Computed values

Within r²SCAN+SOC, ZnSiSb₂ (R3m, rhombohedral) is found to have a DOS within ~0.2 eV of EF of 0.180 states/eV per atom and an avg. Fermi velocity vF of 4.341 10⁵ m/s.
Ta₅Nb (P2/m, monoclinic) was studied in LDA, where its DOS within ~0.4 eV of EF equals 1.301 states/eV per atom.
Within LDA, the Rh₂SiGe(010) surface (Pmc2₁, orthorhombic) (12.9 Å film) is found to have a DOS within ~0.2 eV of EF of 0.344 states/eV per atom.
A Ge_Ga center in Hf₂GaSb₃ (P4̄m2, tetragonal) (1 in 4) was studied in PBEsol, where its ΔE_sub equals -0.05 eV.
Zr₂TaTiSi₈ (Cm, monoclinic) was studied in PBE, where its density equals 5.591 g cm⁻³, its mean NN distance equals 2.546 Å, its unit-cell parameter a equals 7.249 Å, its lattice constant b equals 7.301 Å, its cell length c equals 7.365 Å and its conventional-cell β equals 104.2 degrees.
Within LDA, a sheet of Ge₄STe₃ (remark: doubtful) is found to have a CBM depth below vacuum of 3.64 eV.
Within PBEsol, a neutral v_Ni center in awaruite (FeNi₃) (32-atom cell) is found to have a DOS within ~0.4 eV of EF of 0.862 states/eV per atom, a degree of spin polarisation around EF of -55.49 %, a total magnetic moment per cell of 37.15 μ_B and a largest local spin magnetic moment μ_spin of 2.877 μ_B.
A neutral v_S center (next to 1 Nb and 2 W) in a sheet of NbWS₄ (36-atom cell) was studied in PBEsol, where its DOS within ~0.4 eV of EF equals 0.379 states/eV per atom.
Within PBEsol, the (10-10) surface of HfMnGe (P-62m) (17.0 Å film) is found to have a WF of 3.83 eV.
NiAs-type AlP (P6₃/mmc, hexagonal) (under -0.5% of biaxial strain in the (0001) plane) was studied in r2SCAN (remark: doubtful), where its DOS within ~0.4 eV of EF equals 0.131 states/eV per atom.
Within PBEsol, a Ni_Rh center in Ru₃RhAl₄ (Im3̄m, cubic) (1 in 4) is found to have a DOS within ~0.4 eV of EF of 0.649 states/eV per atom.
Within PBE, the CdCuSe₂(112̄0) surface (R3m, rhombohedral) (6.0 Å film) is found to have a WF of 5.47 eV.
Within PBE+D3(BJ), the (110) surface of CsI (Fm-3m) (13.5 Å film) is found to have an IP of 5.11 eV. In experiments on CsI (Pm-3m), the ionisation energy is 6.45 eV (photoelectric threshold).
the Ni₂GeSi(010) surface (Pmn2₁, orthorhombic) (5.4 Å film) was studied in PBE, where its E_surf equals 1.60 J m⁻².
HfZrSi2S2 (Imma) was studied in BLYP, where its ΔE_mix vs. P4/nmm ZrSiS and P4/nmm HfSiS equals 0.327 meV/atom.
the AgCuAl₂O₄(112̄0) surface (P6̄m2, hexagonal) (4.4 Å film) was studied in PBE, where its E_surf equals 1.29 J m⁻².